At the rev-vdW-DF2 level, the reaction Ti(N(CH3)2)2Cl2* + H* → Ti(N(CH3)2)Cl2* + HN(CH3)2* on Al-terminated Al3Ti(110) precovered with 17.1 H per nm² (supercell area of 1.4 nm²) (remark: the surface itself rearranges; the layer rearranges into a higher form than its reference, and a lower one may exist; the search may have missed a lower arrangement of the layer) shows a Ti-N distance in the transition state (breaking bond) of 4.03 Å, a N-H distance in the transition state (forming bond) of 1.50 Å, a magnitude of the transition state's imaginary frequency (rigid slab) of 1103 cm-1, a net Bader charge on the adsorbate in the transition state of -1.52 e and a zero-point correction to the forward barrier of -0.05 eV.
According to rev-vdW-DF2, the reaction Ti(N(CH3)2)2Cl2* → Ti(N(CH3)2)Cl2* + N(CH3)2* on Si-terminated C54-TiSi2(111) precovered with 8.8 Si per nm² (1.36 nm² cell) (remark: DFT didn't follow the whole path) has a Ti-N distance in the transition state (breaking bond) of 2.19 Å, a magnitude of the transition state's imaginary frequency (rigid slab) of 41 cm-1, a net Bader charge on the adsorbate in the transition state of -0.42 e and a zero-point correction to the forward barrier of 0.00 eV.